1. HfSe3 (No. 11), Rh_Hf defect, 1 in 8: r2SCAN+D3(BJ) calculated E_gap (HOMO-LUMO) 0.000 eV
2. tetragonal SrMoO4, Ag_Mo defect, 1 in 4: HSE06 calculated E_gap (HOMO-LUMO) 1.572 eV, total spin magnetic moment of the cell 3 Bohr magnetons, largest atomic spin magnetic moment 0.730 Bohr magnetons
3. Hf2ZrPd4Si4 (No. 12), Hf_Pd (q = 0) defect, 33-atom cell: HSE06 calculated E_gap (HOMO-LUMO) 0.000 eV
4. orthorhombic AgCNS (No. 58), Ge_S defect, 1 in 8: HSE06 (remark: doubtful) calculated E_gap (HOMO-LUMO) 0.752 eV
5. CaIn2Bi2 (No. 194), Ta_Ca defect, 1 in 6: HSE06 (remark: doubtful: the moment doesn't fit the electron count, so bands are partly filled on this k-mesh) calculated E_gap (HOMO-LUMO) 0.000 eV, total spin magnetic moment of the cell 0.510 Bohr magnetons, largest atomic spin magnetic moment 0.949 Bohr magnetons
6. LaVO4 (No. 88), v_La (q = 0) defect, 48-atom cell: HSE06 (remark: doubtful: the run may have ended in a false, metastable or unconverged electronic or spin state) calculated E_gap (HOMO-LUMO) 0.000 eV
7. Pb2Sn4S3Se3 (No. 10), Sb_Sn defect (site 1 of 2), 1 in 8: BEEF-vdW calculated E_gap (HOMO-LUMO) 0.000 eV
8. ZnSO4 (Pnma), As substituting for O (site 2 of 3), 6.25% As: SCAN0 calculated E_gap (HOMO-LUMO) 3.139 eV, total spin magnetic moment of the cell 1 Bohr magnetons, largest atomic spin magnetic moment 0.430 Bohr magnetons
9. SnGe11Si2 (No. 8), V_Ge (q = 0) defect (site 9 of 11), 42-atom cell: HSE06 (remark: doubtful: the moment doesn't fit the electron count, so bands are partly filled on this k-mesh) calculated E_gap (HOMO-LUMO) 0.000 eV, total spin magnetic moment of the cell 1 Bohr magnetons, largest atomic spin magnetic moment 0.072 Bohr magnetons
10. TiSnPt2S8 (No. 156), V_Pt (q = 0) defect (site 1 of 2), 36-atom cell: HSE06 calculated E_gap (HOMO-LUMO) 0.000 eV, largest atomic spin magnetic moment 0.427 Bohr magnetons
11. YSc2In3Se6 (No. 12), Cl_Se defect (site 1 of 2), 1 in 18: HSE06 calculated E_gap (HOMO-LUMO) 0.000 eV
12. α-SnS (Pnma), Ir substituting for Sn, 1 in 16: BLYP calculated E_gap (HOMO-LUMO) 0.160 eV
13. Nb4AsP3 (No. 6), Pb_As defect (site 2 of 2), 1 in 4: TM calculated E_gap (HOMO-LUMO) 0.000 eV
14. ScPbIO6 (P312), neutral I interstitial, 27-atom cell: DD-r2SCANH calculated E_gap (HOMO-LUMO) 1.590 eV, total spin magnetic moment of the cell 1 Bohr magnetons, largest atomic spin magnetic moment 0.284 Bohr magnetons
15. YPdAs (No. 157), Ge_As defect (next to 3 Pd and 6 Y), 1 in 9: GGA-PBEsol calculated E_gap (HOMO-LUMO) 0.000 eV
16. CdZnO2 (No. 160), N_O defect (next to 3 Cd and 1 Zn), 1 in 16: optB86b-vdW calculated E_gap (HOMO-LUMO) 0.000 eV
17. Sn5GeSe6 (C2/m), neutral Sn-on-Se antisite (site 1 of 2), 36-atom cell: HSE06 calculated E_gap (HOMO-LUMO) 0.000 eV, largest atomic spin magnetic moment 0.000 Bohr magnetons
18. Ag4TeO4S (No. 198), I_S defect, 1 in 4: HISS calculated E_gap (HOMO-LUMO) 1.284 eV, total spin magnetic moment of the cell 1 Bohr magnetons, largest atomic spin magnetic moment 0.323 Bohr magnetons
19. BaMoO4 (No. 15), Ir_Mo defect, 1 in 4: HSE06 calculated E_gap (HOMO-LUMO) 1.918 eV, total spin magnetic moment of the cell 1 Bohr magnetons, largest atomic spin magnetic moment 0.468 Bohr magnetons
20. TiSn3S2Se6, Te_S defect (next to 2 Sn and 1 Ti) in a sheet, 25% Te: AM05 calculated E_gap (HOMO-LUMO) 0.172 eV
21. Mo2SSe2Te (No. 156), Cl_Se defect (site 1 of 2), 25% Cl: HSE06 calculated E_gap (HOMO-LUMO) 0.000 eV, total spin magnetic moment of the cell 1 Bohr magnetons, largest atomic spin magnetic moment 0.869 Bohr magnetons
22. Sb2Se2Te (No. 166), Fe_Sb defect, 1 in 14: rVV10 calculated E_gap (HOMO-LUMO) 0.045 eV
23. scheelite LuVO4, Ir_V defect, 1 in 4: GGA-PBEsol calculated E_gap (HOMO-LUMO) 0.103 eV
24. Pb2CdSeTe2 (P3m1), P substituting for Te (next to 6 Pb), 1 in 8: WC calculated E_gap (HOMO-LUMO) 0.000 eV